| Crystal | Symmetry | Functional | Result |
|---|---|---|---|
| tetragonal Al2 Ga1 In1 P4 | P-42m | PET-OMAD-S (machine-learned potential) | elastic constant C44 49.71 GPa; Poisson's ratio (Hill average) 0.288; Vickers hardness (empirical estimate) 5.737 GPa; longitudinal speed of sound in a polycrystal 6.045 km/s; transverse speed of sound in a polycrystal 3.296 km/s; elastic Debye temperature 393.6 K |
| half-Heusler HfNiSi | - | PBE | elastic constant C44 88.01 GPa; Poisson's ratio (Hill average) 0.264; longitudinal speed of sound in a polycrystal 5.474 km/s; transverse speed of sound in a polycrystal 3.102 km/s; elastic Debye temperature 405.8 K |
| hexagonal N2 Nb1 Ta1 | P-6m2 | PBEsol | elastic constant C44 244.8 GPa; Poisson's ratio (Hill average) 0.219; longitudinal speed of sound in a polycrystal 7.563 km/s; transverse speed of sound in a polycrystal 4.536 km/s; elastic Debye temperature 679.1 K |
| tetragonal Al1 As2 In2 P1 | I-4m2 | SevenNet-0 (machine-learned potential) | elastic constant C44 29.26 GPa; Poisson's ratio (Hill average) 0.308; Vickers hardness (empirical estimate) 3.843 GPa; longitudinal speed of sound in a polycrystal 4.458 km/s; transverse speed of sound in a polycrystal 2.349 km/s; elastic Debye temperature 263.1 K |